{"compound": "wurtzite AlN", "space_group": "P63mc", "system": "Au on Al's site, charge +1, 3 unpaired electrons, no free-carrier scattering, 1e20 defects/cm³", "method": "PBEsol (partly with r2SCAN force constants) + T-matrix and Boltzmann transport", "remark": "the same calculation in r2SCAN missed its lab check on dopants that give free carriers; the defect's scattering is probably a little low; leaves out scattering by the defect's spin or reorientation; from a small supercell, whose images affect the defect strongly", "mean phonon-defect scattering rate (2 THz) [ns⁻¹]": 390, "mean phonon-defect scattering rate (3 THz) [ns⁻¹]": 63, "mean phonon-defect scattering rate (4 THz) [ns⁻¹]": 36, "mean phonon-defect scattering rate (6 THz) [ns⁻¹]": 56, "mean phonon-defect scattering rate (8 THz) [ns⁻¹]": 100, "mean phonon-defect scattering rate (12 THz) [ns⁻¹]": 140}
{"compound": "the reaction AlF2* → AlF* + F* on Ru(0001)", "method": "optB88-vdW//rev-vdW-DF2", "remark": "the same calculation in rev-vdW-DF2 missed its lab check", "activation barrier from the adsorbed reactant [eV]": 1.01}
{"compound": "am-InGaZnO4", "system": "O atom (bonded to 1 In and 2 Ga at 1.85 to 2.16 Å), quenched, defect-free, sample ID 1", "method": "r2SCAN with semicore states", "remark": "such values missed their lab check; a learned potential made the glass", "quadrupole coupling C_Q of ¹⁷O [MHz]": 5.18}
{"compound": "amorphous HfO2 with 6.7 OH per nm²", "system": "surface Hf atom (bonded to 6 O, and to O of the adsorbate; 3.0 Å below the adsorbate-free surface's top heavy atom) beside intact adsorbed BuOH, coverage 0.84 per nm²", "method": "PBEsol ΔSCF on r2SCAN+rVV10 geometries", "remark": "its lab check passed, but had no case like this; one small patch, and a learned potential made the glass; its calibration, in a metal, may not carry over; less sure for a transition metal in a compound", "core-level Hf 4f7/2 binding energy (from the vacuum level of the adsorbate-free surface, calibrated to one measured line) [eV]": 20.58}